{"formula": "YCo3B2", "sg": "P6/mmm, hexagonal", "case": "+3% biaxial strain in the (0001) plane", "xc": "DFT-PBE", "strain normal to the (0001) plane [%]": -3.019}
{"formula": "InGaPAs", "sg": "P3m1", "case": "+1.2% biaxial strain in the (0001) plane", "xc": "DFT-PBEsol", "strain normal to the (0001) plane [%]": -0.567}
{"formula": "InGa2Al2Sb5", "sg": "R3m", "case": "-2% biaxial strain in the (0001) plane", "xc": "DFT-PBE", "strain normal to the (0001) plane [%]": 1.007}
{"formula": "Pd3Ni3GeSi2", "sg": "P-6, hexagonal", "case": "+1% biaxial strain in the (0001) plane", "xc": "DFT-PBE", "strain normal to the (0001) plane [%]": -1.539}
{"formula": "Al2AsSb", "sg": "R3m", "case": "-0.75% biaxial strain in the (0001) plane", "xc": "DFT (LDA)", "strain normal to the (0001) plane [%]": 0.419}
{"formula": "SiC4", "sg": "R3m", "case": "+1% biaxial strain in the (0001) plane", "xc": "DFT-PBE", "strain normal to the (0001) plane [%]": -0.177}
{"formula": "hexagonal close-packed lanthanum", "case": "+2% biaxial strain in the (0001) plane", "xc": "DFT (LDA)", "strain normal to the (0001) plane [%]": -1.882}
{"formula": "cadmium dolomite (Mg0.5Cd0.5CO3)", "case": "-1.5% biaxial strain in the (0001) plane", "xc": "DFT-PBE", "strain normal to the (0001) plane [%]": 1.704}
{"formula": "TiTaAl2", "sg": "P3m1, trigonal", "case": "+2.4% biaxial strain in the (0001) plane", "xc": "DFT-PBE", "strain normal to the (0001) plane [%]": -1.264}
{"formula": "CrNbCSi", "sg": "R3m, rhombohedral", "case": "+1% biaxial strain in the (0001) plane", "xc": "DFT-PBEsol", "strain normal to the (0001) plane [%]": -0.885}
{"formula": "Ru2Rh3Co3", "sg": "P3m1, trigonal", "case": "+2% biaxial strain in the (0001) plane", "xc": "DFT-PBEsol", "strain normal to the (0001) plane [%]": -1.164}
{"formula": "ordered In0.5Al0.5N", "sg": "P3m1, trigonal", "case": "-0.8% biaxial strain in the (0001) plane", "xc": "DFT-PBEsol", "strain normal to the (0001) plane [%]": 0.456}
{"formula": "MoSSe", "sg": "P-6m2", "case": "+0.75% biaxial strain in the (0001) plane", "xc": "PBE+D3(BJ)", "strain normal to the (0001) plane [%]": -0.274}
{"formula": "Nb2WMo2", "sg": "R-3m", "case": "-3% biaxial strain in the (0001) plane", "xc": "DFT (r2SCAN)", "strain normal to the (0001) plane [%]": 4.159}
{"formula": "BaAlSiH", "sg": "P3m1", "case": "+1% biaxial strain in the (0001) plane", "xc": "DFT-PBE", "strain normal to the (0001) plane [%]": -0.725}
{"formula": "FeCo7", "sg": "P-6m2, hexagonal", "case": "+0.8% biaxial strain in the (0001) plane", "xc": "DFT-PBEsol", "strain normal to the (0001) plane [%]": -0.497}